Computed values

[DD-PBE0 on HSE06 geometries] monoclinic HfO2 in P21/c, Se on O's site, charge +3, spin 1/2, on the O site with 3 Hf at a mean 2.08 Å, about C1 symmetry, nucleus: O with 1 Se at 1.93 Å and 3 Hf at 2.17 to 2.30 Å, 1.93 Å from the atom with the most spin (remark: this charge is never the stable one): isotropic ¹⁷O hyperfine coupling a = -28.3 MHz, axial ¹⁷O hyperfine coupling b (A∥ = a + 2b) = -25.1 MHz, quadrupole coupling eQVzz/h of ¹⁷O = -5.93 MHz, net spin on the atom (in its Voronoi cell) = 0.143 electrons